Crystal, Case, Functional, Remark, Result
adlayer of atomic F on Si-terminated PtSi(011) (axes b < a < c), 1.58 nm² surface supercell, rev-vdW-DF2, not checked against measurements, "mean formation energy per adsorbate at 0.6 per nm², against F2(g) -4.51 eV; mean formation energy per adsorbate at 2.5 per nm², against F2(g) -4.52 eV; mean formation energy per adsorbate at 5.1 per nm², against F2(g) -4.52 eV"
adlayer of CH3C on the Si-terminated (110) surface of Mo5Si3, 1.01 nm² surface supercell, r²SCAN+rVV10//rev-vdW-DF2, not checked against measurements, "average formation energy per adsorbed species at 1.0 per square nanometre, relative to CH4 and H2 in the gas phase 1.54 eV; average formation energy per adsorbed species at 3.0 per square nanometre, relative to CH4 and H2 in the gas phase 1.51 eV; average formation energy per adsorbed species at 4.0 per square nanometre, relative to CH4 and H2 in the gas phase 1.61 eV; average formation energy per adsorbed species at 6.0 per square nanometre, relative to CH4 and H2 in the gas phase 1.73 eV; average formation energy per adsorbed species at 7.0 per square nanometre, relative to CH4 and H2 in the gas phase 1.84 eV; average formation energy per adsorbed species at 8.0 per square nanometre, relative to CH4 and H2 in the gas phase 1.95 eV"
HCOO-covered Co(0001), 0.85 nm² surface supercell, RPBE//rev-vdW-DF2, not checked against measurements, "mean formation energy per adsorbate at 1.2 per nm², referenced to H2O(g), CH4(g) and H2(g) 1.88 eV; mean formation energy per adsorbate at 2.4 per nm², referenced to H2O(g), CH4(g) and H2(g) 1.86 eV; mean formation energy per adsorbate at 3.5 per nm², referenced to H2O(g), CH4(g) and H2(g) 1.89 eV; mean formation energy per adsorbate at 4.7 per nm², referenced to H2O(g), CH4(g) and H2(g) 1.89 eV; mean formation energy per adsorbate at 5.9 per nm², referenced to H2O(g), CH4(g) and H2(g) 2.05 eV; mean formation energy per adsorbate at 7.1 per nm², referenced to H2O(g), CH4(g) and H2(g) 2.18 eV"
adlayer of CH3CH(CH3)O on the Al-terminated (110) surface of Al3Ti, 1.4 nm² surface supercell, RPBE//rev-vdW-DF2, "not checked against measurements; the surface itself rearranges; may be far too high, as forms that rebuild the surface were set aside", "mean formation energy per adsorbate at 6.4 per nm², referenced to CH4(g), H2O(g) and H2(g) 3.12 eV"
an adlayer of SiF on Ni/Si-terminated NiSi(010) (axes b < a < c), 1.16 nm² cell, rev-vdW-DF2, "not checked against measurements; the surface itself rearranges; at best metastable in rev-vdW-DF2; a forced packing, past saturation", "mean formation energy per adsorbate at 13.9 per nm², referenced to HF(g), SiH4(g) and H2(g) -1.19 eV"
adsorbed CN on the Hf/N-terminated (100) surface of HfN, 1.03 nm² surface supercell, RPBE//rev-vdW-DF2, not checked against measurements; the surface itself rearranges, "mean formation energy per adsorbate at 7.8 per nm², referenced to CH4(g), NH3(g) and H2(g) 2.41 eV"
an adlayer of EtCp on Al/Ni-terminated NiAl(110), 0.94 nm² cell, rev-vdW-DF2, not checked against measurements, "average formation energy per adsorbed species at 1.1 per square nanometre, relative to CH4 and H2 in the gas phase 6.43 eV; average formation energy per adsorbed species at 2.1 per square nanometre, relative to CH4 and H2 in the gas phase 6.49 eV; average formation energy per adsorbed species at 3.2 per square nanometre, relative to CH4 and H2 in the gas phase 6.71 eV; average formation energy per adsorbed species at 4.3 per square nanometre, relative to CH4 and H2 in the gas phase 6.81 eV"
EtCp-covered IrAl(110) with Al/Ir termination, 1.79 nm² surface supercell, RPBE//rev-vdW-DF2, "not checked against measurements; a forced packing, past saturation", "average formation energy per adsorbed species at 4.5 per square nanometre, relative to CH4 and H2 in the gas phase 9.24 eV"
adlayer of N(CH3)2 on the Si-terminated (10-12) surface of TaSi2, 1.53 nm² surface supercell, rev-vdW-DF2, "not checked against measurements; the surface itself rearranges; a forced packing, past saturation; may be far too high, as forms that rebuild the surface were set aside", "mean formation energy per adsorbate at 7.9 per nm², referenced to CH4(g), NH3(g) and H2(g) 2.57 eV"
an adlayer of CH3O on Ir(211), 1.09 nm² cell, RPBE//rev-vdW-DF2, -, "mean formation energy per adsorbate at 9.1 per nm², referenced to CH4(g), H2O(g) and H2(g) 1.95 eV; mean formation energy per adsorbate at 11.0 per nm², referenced to CH4(g), H2O(g) and H2(g) 2.38 eV"
NH2-covered Rh(211), 1.07 nm² surface supercell, RPBE//rev-vdW-DF2, -, "average formation energy per adsorbed species at 0.9 per square nanometre, relative to NH3 and H2 in the gas phase -0.52 eV; average formation energy per adsorbed species at 3.7 per square nanometre, relative to NH3 and H2 in the gas phase -0.33 eV; average formation energy per adsorbed species at 5.6 per square nanometre, relative to NH3 and H2 in the gas phase -0.15 eV; average formation energy per adsorbed species at 7.5 per square nanometre, relative to NH3 and H2 in the gas phase 0.02 eV; average formation energy per adsorbed species at 9.4 per square nanometre, relative to NH3 and H2 in the gas phase 0.19 eV; average formation energy per adsorbed species at 11.2 per square nanometre, relative to NH3 and H2 in the gas phase 0.40 eV"
CH3C adlayer on Si-terminated C54-TiSi2(111), 1.36 nm² surface supercell, rev-vdW-DF2, not checked against measurements; the surface itself rearranges, "average formation energy per adsorbed species at 7.3 per square nanometre, relative to CH4 and H2 in the gas phase 1.99 eV; average formation energy per adsorbed species at 9.5 per square nanometre, relative to CH4 and H2 in the gas phase 2.20 eV; average formation energy per adsorbed species at 11.0 per square nanometre, relative to CH4 and H2 in the gas phase 2.48 eV"